Computed values

ScTiAs in P4/nmm, No. 129, wavelength: 633, thickness: 10 by PBEsol, from the optical spectrum -> Drude plasma frequency 3.41 eV